CuRhSe<sub>4</sub>(100) [P2/m], 19.2 Å film | HSE06 | D(E) averaged from about 0.2 eV below to about 0.2 eV above E<sub>F</sub>: 0.339 states/eV per atom
Bi<sub>2</sub>Ir(110) [C2/m], 7.8 Å film | r2SCAN | D(E) averaged from about 0.2 eV below to about 0.2 eV above E<sub>F</sub>: 0.545 states/eV per atom
Y4NbN5 [I4], (110) surface, 10.6 Å film | r2SCAN | D(E) averaged from about 0.2 eV below to about 0.2 eV above E<sub>F</sub>: 0.353 states/eV per atom
BiSnNi [R-3m] | HSE06 | D(E) averaged from about 0.2 eV below to about 0.2 eV above E<sub>F</sub>: 0.282 states/eV per atom